When trigonal In4Te2SeS (No. 156) is calculated with HSEsol (remark: doubtful: the step to a band edge, which was taken from another method's bands, may not hold here), the calculated band gap is 0.47 eV.
When hexagonal SnSiC2 (No. 186) (on the lattice of PbSiC2) is calculated with B3LYP, the calculated band gap is 2.90 eV.
When tetragonal ZrAu2 (No. 139) is calculated with r²SCAN, the calculated band gap is 0.00 eV.
When trigonal TiPt3S6Se2 (No. 156) (-2.4% biaxial strain in the (0001) plane) is calculated with vdW-DF, the calculated band gap is 0.00 eV.